Calculated properties

tetragonal BaO₂, +3% strain along the [110] axis, no transverse cell relaxation by DFT-PBEsol -> uniaxial stress, positive in tension 3.922 GPa
Ba₃Rh₂CrO₉ in #194 by DFT-r2SCAN -> largest spin moment on one atom 2.440 μB